{"formula": "marcasite-type CuSe2", "case": "neutral Cu-site vacancy, 24-atom simulation cell, Se-rich chemical potentials", "xc": "PET-OMat-S (machine-learned potential)", "E_f [eV]": 0.5}
{"formula": "wurtzite AlN", "case": "neutral N-site vacancy, 36-atom supercell at +1% equibiaxial strain parallel to (0001), Al-rich growth conditions", "xc": "r²SCAN+D3(BJ)", "remark": "doubtful: it includes the strain energy of another functional's geometry", "E_f [eV]": 3.5}